Formula; Case; Functional; Remark; Result
thermal ALD of NiSi on Ni/Si-terminated NiSi(010) (axes b < a < c) from NiCl2, then SiH2Cl2; doses: 10 Pa for 2 s then 100 Pa for 10 s, with 5 s purges; a mean-field microkinetic model on optB88-vdW//rev-vdW-DF2 (worse than guessing on published processes); "this model missed its lab check; growth may be false or begin too cold, as the functionals may put it too far downhill; growth from the precursor alone may be false; some by-products' volatility is assumed; saturation is unsure, as dense layers rebuild the surface; self-limited growth, off the film's composition; the amount may depend on the film's assumed reach"; "net growth per cycle (GPC) of Ni at 300 °C 26 atoms/nm²; net growth per cycle (GPC) of Si at 300 °C 44 atoms/nm²"
thermal ALD cycle NiCl₂ / purge / Si₂H₆ / purge for Ni on Ni(111); doses: 10 Pa for 2 s then 100 Pa for 10 s, with 5 s purges; a mean-field microkinetic model on optB88-vdW//rev-vdW-DF2 (worse than guessing on published processes); "this model missed its lab check; growth may be false or begin too cold, as the functionals may put it too far downhill; some by-products' volatility is assumed; self-limited growth, with solid Ni2Si favoured"; net growth per cycle (GPC) of Ni at 100 °C 11 atoms/nm²
thermal ALD of NiSi₂ on Si-terminated NiSi₂(111) using Ni(allyl)Cp followed by SiH₄; doses: 10 Pa for 2 s then 100 Pa for 10 s, with 5 s purges; a mean-field microkinetic model on optB88-vdW//rev-vdW-DF2 (worse than guessing on published processes); "this model missed its lab check; growth from the precursor alone may be false; the model has no sink for the precursor's carbon, so any that stays limits growth; no growth of NiSi2; that may be false, as this functional puts deposition too far uphill"; "net growth per cycle (GPC) of Ni at 100 °C 0.00 atoms/nm²; net growth per cycle (GPC) of Si at 100 °C 0.00 atoms/nm²"